Computed values

NaLuBeSe₃ (sodium lutetium beryllium selenide) (space group Cmcm) by DFT (r2SCAN) -> ΔE_f -1.5 eV/atom
PuTiF₇ (plutonium titanium fluoride) (space group P2₁) by r²SCAN+U -> electron occupation of the 6d subshell per plutonium atom 0.9, occupied Pu 6d band centre relative to the VBM -6.17 eV, electron occupation of the 5f subshell per plutonium atom 5.1, occupied Pu 5f band centre relative to the VBM -0.60 eV, electron occupation of the 3d subshell per titanium atom 1.7, occupied Ti 3d band centre relative to the VBM -6.84 eV
LuBiO3 (space group R3c) by hybrid DFT (HSE06) -> calculated min. direct gap 4.45 eV, calculated band gap including spin-orbit coupling 3.80 eV, calculated lowest direct bandgap including spin-orbit interaction 3.93 eV
KSb(CO3)2 (space group C2/c) by r²SCAN with spin–orbit coupling -> spin splitting of the valence band 0.00 meV, k-linear spin-splitting coefficient of the valence band 0.00 eV Å, conduction-band spin splitting 0.00 meV, conduction-band spin-splitting constant α 0.00 eV Å
Pd13Sn2 (space group P-1) by DFT (r2SCAN) -> density of states at the Fermi level 0.76 per eV per atom
CaPdIrO6 (space group P-31c) by DFT (r2SCAN) -> abs(m_spin) on Ir (SOC) 0.98 Bohr magnetons, abs(m_spin) on O (SOC) 0.19 Bohr magnetons
Sr4AlRuO8 (space group Cmmm) by DFT (r2SCAN) -> highest spin moment in any atom-centred sphere 1.48 Bohr magnetons
Mn12O5F19 (space group P1) by r²SCAN+U -> density of states at the Fermi level 0.22 per eV per atom